DFT results

PBE+D3(BJ) gives NbSnS2Se2 (P-6m2) (at 6 GPa) (remark: doubtful) a total density of states (TDOS) at EF of 0.439 states/eV per atom.
LDA gives MoGeSi (I4mm) a total density of states (TDOS) at EF of 0.095 states/eV per atom.
PBE gives ordered Ba0.5Sr0.5TaO3 (Amm2) ([100] axis strained uniaxially by +0.8%) (remark: doubtful) a total density of states (TDOS) at EF of 0.255 states/eV per atom.
PBE gives ordered Cs0.5Rb0.5Fe2As2 (Cmmm) (-3.6% equibiaxial strain in (100)) a total density of states (TDOS) at EF of 0.797 states/eV per atom, a degree of spin polarisation around EF of -66.66 %, a maximum local spin moment of 0.928 μ_B, an energy relative to the unstrained structure of 18.60 meV atom⁻¹ and a mean in-plane stress (negative in compression) of -4.126 GPa.
r2SCAN gives ScBAs2 (P3m1) a total density of states (TDOS) at EF of 0.572 states/eV per atom and an average Fermi velocity of 2.749 10⁵ m/s.
PBE predicts that V2CO (R-3m) (at 6 gigapascals) has a total density of states (TDOS) at EF of 0.499 states/eV per atom and an average Fermi velocity of 4.358 10⁵ m/s.
PBE gives LuZrPtAu3 (Cm) (at 8 gigapascals) a total density of states (TDOS) at EF of 0.353 states/eV per atom.
r2SCAN predicts that Nb3CrN4 (Imm2) has a total density of states (TDOS) at EF of 0.352 states/eV per atom.